Computed values

compound & case & theory & result \\
\hline
solid Al2(OSiMe3)2H4 & molecular crystal, space group C2/c, 2 formula units per primitive cell & rev-vdW-DF2 & average Al-O bond distance 1.875 Å; nearest Si–H distance between neighboring molecules 2.99 Å; minimum intermolecular H–H distance 2.28 Å; nearest O–H distance between neighboring molecules 2.59 Å; minimum intermolecular Al–Al distance 2.76 Å \\
solid Al2(C12H27O4Si)2(Me)4 (C12H27O4Si has SMILES CC(C)(C)O[Si]([O-])(OC(C)(C)C)OC(C)(C)C) & molecular crystal, space group Pnn2, 2 formula units per primitive cell & rev-vdW-DF2 & average Al-O bond distance 1.885 Å; average Al-C bond distance 1.972 Å; nearest C–H distance between neighboring molecules 2.71 Å; minimum intermolecular H–H distance 2.19 Å; minimum intermolecular C–C distance 3.73 Å \\
solid Al(C5H7O3)3 (C5H7O3 has SMILES COC(=O)C=C(C)[O-]) & molecular crystal, space group P-1, 2 formula units per primitive cell & rev-vdW-DF2 & average Al-O bond distance 1.897 Å; nearest O–H distance between neighboring molecules 2.39 Å; minimum intermolecular H–H distance 2.29 Å; nearest C–H distance between neighboring molecules 2.86 Å; nearest Al–C distance between neighboring molecules 4.34 Å \\